At the r2SCAN level, AlZnON (space group Pmc21) shows a magnetization M of 0.00 Bohr magnetons per atom. At the r2SCAN level, GaAu2Rb (space group Pmna) shows a magnetization M of 0.00 Bohr magnetons per atom. According to r2SCAN+rVV10, HfPbCl6 (space group C2/c) has a magnetization M of 0.00 Bohr magnetons per atom. At the HSE06 level, Na3Ni2Al3Si14 (space group R-3m) shows a magnetization M of 0.00 Bohr magnetons per atom. At the r2SCAN+rVV10 level, Zn9Mg3As8 (space group I212121) shows a magnetization M of 0.00 Bohr magnetons per atom. At the r2SCAN level, PtNiO3 (space group P21/c) shows a magnetization M of 0.00 Bohr magnetons per atom. According to r2SCAN, Ga12HgCs4Sb6P4 (space group I-43m) has a magnetization M of 0.00 Bohr magnetons per atom. At the r2SCAN level, Mn2PdAl2B2 (space group Cmmm) shows a magnetization M of 0.00 Bohr magnetons per atom. According to vdW-DF3-opt2, SbTe3 (space group R-3m) has a magnetization M of 0.00 Bohr magnetons per atom. According to r2SCAN+rVV10, Ta5SiSb2 (space group I4/mcm) has a magnetization M of 0.00 Bohr magnetons per atom. According to r2SCAN, LiCaPO4 (space group P63) has a magnetization M of 0.00 Bohr magnetons per atom. At the r2SCAN level, Ir2BaP2 (space group P3221) shows a magnetization M of 0.00 Bohr magnetons per atom. At the HSE06 level, M-type TaLuO4 (space group C2/c) shows a magnetization M of 0.00 Bohr magnetons per atom. At the r2SCAN+rVV10 level, BaGe2Te5 (space group R32) shows a magnetization M of 0.00 Bohr magnetons per atom. At the r2SCAN+rVV10 level, Au2MgSiTe4 (space group I-42m) shows a magnetization M of 0.00 Bohr magnetons per atom. According to r2SCAN, CoNi3P8 (space group R-3) has a magnetization M of 0.00 Bohr magnetons per atom.